Calculated properties

BEEF-vdW on rev-vdW-DF2 geometries gives an ordered monolayer of the amine C10H6F17N (R-NH2 → RNH2*, R = 1H,1H,2H,2H-perfluorodecyl) on clean alpha-Al$_{2}$O$_{3}$ (1$\bar{1}$02) (2.05 molecules per nm², 1 per cell) (remark: this kind of calculation missed its lab check; such changes were mostly too negative) a vacuum level shift ΔE$_{vac}$ on coating, excluding band bending of -0.71 eV. r2SCAN+rVV10 gives the reaction NH3(g) → N(surface) + 3/2 H2(g) on initially bare Rh(111), after adsorbing 4.0 N per nm² (0.75 nm² cell) (remark: this method missed its lab check; its electronic state is in doubt; r2SCAN+rVV10's magnetism here may be an artefact) a mean energy of reaction for building up this coverage from zero of 0.50 eV. r2SCAN+rVV10 gives a zero-bias junction of FE Hf$_{0.5}$Zr$_{0.5}$O$_{2}$(001) (Pca2_1) with Ti-terminated TiN(111) on both sides (8 cation planes thick, ordered alloy, rock-salt TiN strained to fit the film, abrupt single-domain model, polarization counted from cubic fluorite, polarized from bottom to top, with one added H atom between cation planes 1 and 2 from the bottom, one per 79 Å², neutral cell, planes counted from the interface that the polarization points away from) (remark: not checked against measurements; the defect may be spread over several sites; the film became distorted at an interface) an energy shift of the bands in cation layer 7 upon defect formation (E$_{F}$ set to zero) of 0.00 eV and an energy shift of the bands in cation layer 8 upon defect formation (E$_{F}$ set to zero) of 0.00 eV. RPBE gives Mg substitutional for Al at the θ-CuAl$_{2}$ (211) twin boundary (one solute atom per 0.74 nm²) (remark: not checked against measurements) a ΔW$_{sep}$ per solute atom (Rice-Wang), solute at the most stable site of either fracture surface, negative for embrittlement of -0.07 eV.